First-principles data

r²SCAN run on melt-quenched amorphous InGaZnO4 (quench rate 270 K/ps), O atom (neighbours Ga at 1.80 Å (which has 4 O), Zn at 1.93 Å (5 O), In at 2.10 Å (6 O)), quenched structure 2, no defects (remark: not checked against measurements; a learned potential made the glass) finished: O 1s binding energy shift without final-state effects, relative to the O average in the defect-free film = -0.57 eV